Calculated properties

compound  symmetry  case  functional  result
CsKAsH  P3m1  on the lattice of CsKPH  MACE-MPA-0 (machine-learned potential)  lowest optical phonon at the zone centre (negative if imaginary) 40.48 cm⁻¹
MgSnO2  I4mm  -0.5% equibiaxial strain in (100)  HSE06+D3  volume 17 Å³/atom